Computed values

Within PBEsol, GdLaNi4 (F-43m) (in the GdLaPt4 lattice) is found to have a magnetization M of 1.17 μB/atom.